Simulation summary

## V_S + N near the interface of amorphous Al2O3 on single-layer MoS2, within 1L MoS2, 1.5 Å away from interface no. 1
r²SCAN+rVV10 results
remark: one site in one model; shallow levels aren't counted
stable charge state with the Fermi level at the VBM of monolayer MoS2: 1 e
equilibrium charge state (EF at the 1L-MoS2 CBM): -1 e

## onefold-coordinated O atom bonded to a single Si near the interface of amorphous SiO2 on monolayer MoS2, within non-crystalline SiO2, 0.8 Å from interface no. 2
TASK results
remark: one site in one model; shallow levels aren't counted; includes a wider rearrangement of the stack
stable charge state with the Fermi level at the VBM of monolayer MoS2: 1 e
equilibrium charge state (EF at the 1L-MoS2 CBM): -1 e